Computed values

Crystal & Case & Theory & Remark & Result \\
\hline
interstitial O near the SiO2/Si(110) interface & 4.8 Å from interface 1 in a-SiO2, bonded to 2 Si for q = 0 and to 2 Si for q = -2 & HSE & one site in one model; the defect moves or rebonds away from this site & net spin moment (charge state 0) 0.00 μB; length of the O atom's shortest bond, to Si (charge state 0) 1.617 Å; intrinsic atomic orbital (IAO) charge of the O atom (charge state 0) -0.92 e \\
HfO2 with the monoclinic P21/c structure and dual cation substitution by Sc (12.5%) and W (6.25%) & stress-free, Hf26Sc4W2O64 SQS supercell, one configuration & HSE06 on r2SCAN+rVV10 geometries & not checked against measurements & highest filled level relative to the polar Pca21 phase's (aligned at the anions) 0.05 eV; lowest empty level relative to the polar Pca21 phase's (aligned at the anions) 0.10 eV \\
fluorinated w-ZnO(10-10), 11.9 F nm⁻² & surface O atom (bonded to 3 Zn; 2.7 Å below the adsorbate-free surface's top heavy atom) beside intact adsorbed EtSH, surface coverage 0.75 nm⁻² & PBEsol ΔSCF on r2SCAN+rVV10 geometries & its lab check passed, but had no case like this; the surface is metastable, as it has a lower form; a bond of the surface opens & core-level O 1s binding energy (from the vacuum level of the adsorbate-free surface, calibrated to one measured line) 536.60 eV; core-level O 1s binding-energy shift (relative to the substrate's own line) -0.59 eV \\
Si0.5Ge0.5(100)-p(2×2) (clean, asymmetric-dimer model) & N atom (in C9H17HfN2; bonded to 2 C and Hf; one of 2 alike) of reacted HfCp(NMe2)3 (split into C9H17HfN2 (on Ge) and C2H6N (on Si)), surface coverage 0.82 nm⁻² & PBEsol ΔSCF on r2SCAN+rVV10 geometries & not checked against measurements; one random arrangement of the alloy; other products may be lower & core-level N 1s binding-energy shift (relative to N bonded to 2 C and Hf in gaseous HfCp(NMe2)3, a mean over 3 such atoms) 0.17 eV \\
amorphous InGaZnO_x (In/Ga/Zn molar ratio 2/1/3) & Zn atom (bonded to 4 O; 2.57 Å from the defect) at interstitial H (charge -1; as a hydroxyl; nearest metals Zn at 2.5 Å, Zn at 2.6 Å, In at 2.8 Å, Ga at 3.0 Å and In at 3.2 Å) & LAK on r2SCAN geometries & such values missed their lab check; a learned potential made the glass; it may ionize in a larger cell; metals trap two of the electrons, and in HSE06 such forms are almost never as stable as charge +1; includes a lasting rearrangement of the glass; the sign means little, as η is near 1 & quadrupole coupling C_Q of ⁶⁷Zn -22.8 MHz \\
monoclinic HfO2(-111) fluorinated to 18.3 F atoms/nm² & C atom (bonded to O and Co; C-O 1.18 Å, C-Co 1.67 Å) of intact adsorbed CoCp(CO)2, surface coverage 0.76 nm⁻² & r2SCAN ΔSCF on r2SCAN+rVV10 geometries & its lab check passed, but had no case like this; the surface is metastable, as it has a lower form; a bond of the surface opens; less sure, as electrons probably drifted into a level that the hole pulls down & core-level C 1s binding energy (from the vacuum level of the adsorbate-free surface, calibrated to one measured line) 293.12 eV \\
amorphous InGaZnO_x (In/Ga/Zn molar ratio 5/1/6) & O atom (bonded to 3 In and 1 Zn; 3.68 Å from the defect) at an O vacancy (charge 0; the missing O was bonded to 3 In; nearest metals In at 1.5 Å, In at 2.2 Å, In at 2.6 Å, In at 3.5 Å and Zn at 3.5 Å) & LAK on r2SCAN geometries & such values missed their lab check; a learned potential made the glass; includes a lasting rearrangement of the glass & quadrupole coupling C_Q of ¹⁷O 3.14 MHz \\
a single Fe adatom on Ir(100) & - & transition-state theory on PBEsol with r2SCAN+rVV10's prefactor & the same calculation in r2SCAN+rVV10 missed its lab check on barriers & rate per path of hopping in the easiest direction (25 °C) 9.6e-06 s⁻¹; rate per path of hopping in the easiest direction (100 °C) 0.034 s⁻¹; rate per path of hopping in the easiest direction (250 °C) 380 s⁻¹; rate per path of hopping in the easiest direction (400 °C) 66000 s⁻¹ \\